First-principles data

[DFT (r2SCAN)] α-quartz silica [No. 154], zinc replacing silicon, spin magnetic moments of 1 and 0 μB in charge states -1 and -2, respectively: mass-weighted displacement ΔQ between the charge states (-1/-2) = 2.43 amu^½ Å, largest displacement of an atom between the charge states (-1/-2) = 0.23 Å